First-principles data

At the LAK + defect scattering theory level, S$_{Si}$ in cubic cobalt monosilicide (P2$_1$3) (remark: not checked against measurements; only the initial slope, as a whole at.% may add far less; may not be converged with the cell's size) shows a residual resistivity per atomic percent in the dilute limit of 268 μΩ cm per at.%.

According to r2SCAN, an excess oxygen atom in a-W$_4$N (individual cell, highest-lying saddle on the easiest path for long-range transport, local environment: W at 1.91, 1.99, 2.04 Å) (remark: a learned potential made the glass) has an imaginary vibrational frequency of O in the fixed host (lowest of three modes) of 163 cm⁻¹, a frozen-host O vibrational frequency ν$_2$ (second of three in ascending order) of 478 cm^-1 and a highest of the three O vibrational frequencies with host atoms fixed of 736 cm^-1.

At the r²SCAN + Landauer transport level, interstitial hydrogen in the asymmetric Σ75 52.2° grain boundary (3 $\bar{4}$ 0)/(2 $\bar{1}$1 10) of body-centred cubic molybdenum (stability rank 1 (of 210 sites, from the most stable down) by ML interatomic potential, 0.67 solute atoms per nm² of area) (remark: this method missed its lab check on pure metals' clean boundaries) shows an added area-specific resistance vs. the undoped boundary of 0.010 fΩ m², a specific resistance (resistance × area) of 0.954 fΩ m², a mean electron reflection probability for incidence from the (3 $\bar{4}$ 0) grain of 53.3 %, a mean electron reflection probability for incidence from the (2 $\bar{1}$1 10) grain of 52.6 % and a specific Landauer conductance (per unit area) of 0.5545 ×10¹⁵ S/m².

According to HISS, an O vacancy trapping two H in amorphous InGaZnO$_4$ prepared by cooling at 3 K/ps (remark: a learned potential made the glass; not checked against measurements) has a standard deviation over sites of the reaction energy per H for filling the vacancy from H$_2$ gas, charge state 0 empty and 0 filled, Fermi level at the CBM of 0.27 eV and a standard deviation over sites of the reaction energy per H for filling the vacancy from H$_2$ gas, charge state +2 empty and 0 filled, Fermi level at the CBM of 0.44 eV.

At the r2SCAN level, a Ga atom (neighbours O at 1.85, 1.88, 1.89, 1.93 and 2.26 Å; nearest metal Ga at 3.08 Å; 3.48 Å from the defect) at interstitial H (charge +1; as a hydroxyl; nearest metals Ga at 2.3 Å, Ga at 2.4 Å, Zn at 2.4 Å, Ga at 2.7 Å and Ga at 2.8 Å) in Ga-Zn-O in the amorphous phase (Ga:Zn at. ratio 5:1) (remark: such values missed their lab check; a learned potential made the glass; the sign means little, as η is near 1) shows a ⁷¹Ga NMR quadrupolar coupling parameter C_Q of 10.0 MHz and a quadrupolar asymmetry parameter η$_Q$ of 1.

At the r2SCAN level, a Zn atom (neighbours O at 1.89, 1.94 and 2.02 Å; nearest metal In at 3.04 Å; 1.84 Å from the defect) at an O vacancy (charge +1; the missing O was bonded to 2 In and 2 Zn; nearest metals Zn at 1.8 Å, In at 2.2 Å, In at 2.5 Å, Zn at 2.6 Å and Ga at 3.3 Å) in amorphous InGaZnO_x (In/Ga/Zn molar ratio 1/1/2) (remark: a learned potential made the glass; this form is never the stable one in HSE06) shows a s-like net spin within the atom's PAW radius of 0.029 electrons, an on-site p spin magnetisation within the PAW radius of 0.034 electrons and a d spin density integrated over the atom's PAW sphere of 0.014 electrons.

According to rev-vdW-DF2//r²SCAN+rVV10, XeF$_2$ on dehydrated amorphous SiO$_2$ with strained, exposed Si and 1.4 free OH/nm² (molecular adsorbate, areal density 0.69 nm⁻²) (remark: the same calculation in r2SCAN+rVV10 missed its lab check; one small patch, and a learned potential made the glass; the surface is metastable, as it has a lower form; at best metastable, as a reacted form is lower in r2SCAN+rVV10) has an adsorbate binding energy E$_b$ (more negative = stronger binding) of -0.77 eV.

At the r²SCAN+rVV10//rev-vdW-DF2 level, Hdmpd adsorbed on Ru(10-11) (Hdmpd: 2,4-dimethyl-1,3-pentadiene) (remark: the same calculation in rev-vdW-DF2 missed its lab check on binding energies) shows a harmonic Gibbs free energy of adsorption at 10 Pa and 200 °C of -1.77 eV, a harmonic Gibbs free energy of adsorption at 10 Pa and 300 °C of -1.46 eV and a harmonic Gibbs free energy of adsorption at 10 Pa and 400 °C of -1.16 eV.

At the HSE06 ΔSCF on r²SCAN geometries level, a Ga atom (with a share of the trapped electrons; neighbours O at 1.85, 1.93 and 1.98 Å; nearest metal Ga at 2.41 Å; 4.66 Å from the defect) at interstitial H (charge -1; as a hydroxyl; nearest metals Ga at 2.4 Å, Zn at 2.5 Å, Zn at 2.5 Å, In at 2.5 Å and Zn at 2.6 Å) in amorphous In-Ga-Zn oxide (In:Ga:Zn = 2:1:3) (remark: not checked against measurements; a learned potential made the glass; it may ionize in a larger cell; metals trap two of the electrons, and in HSE06 such forms are almost never as stable as charge +1; includes a lasting rearrangement of the glass; without the cell's charged background, about 0.2 eV higher per unit of positive charge) shows a Ga 2p core-level shift (CLS) from the mean Ga binding energy in the pristine film of -0.82 eV.

At the HISS + transition-state theory with a kT/h prefactor level, a regular Zn-O bond near the interface of amorphous HfO2 on amorphous InGaZn4O7 (1.9 Å into the amorphous InGaZn4O7 from interface 2, total charge 0, reaction: Zn-O + H2O → Zn-OH + H-O) (remark: one path at one site in one model; not checked against measurements) shows a log10(k$_f$/s⁻¹) with zero-point energy correction at 125 °C of 2.6, a log10(k$_f$/s⁻¹) with zero-point energy correction at 400 °C of 7.1, a log10 of the ZPE-corrected reverse rate constant in s⁻¹ at 125 °C of 8.3 and a log10 of the ZPE-corrected reverse rate constant in s⁻¹ at 400 °C of 10.4.

At the r²SCAN-D4//PBE0-D3(BJ) level, the gas-phase reaction Pt(CO)3(PEt3) → Pt(CO)2(PEt3) + CO (remark: not checked against measurements) shows a bond dissociation enthalpy (BDE) at 298 K of 90.2 kJ/mol.

At the HSE06 level, missing oxygen atom in amorphous In-Ga-Zn oxide with In, Ga and Zn in the atomic ratio 3:1:2 (remark: a learned potential made the glass; not checked against measurements) shows a standard deviation across sites of the minimum activation energy for a single vacancy jump, in the +2 charge state of 0.25 eV.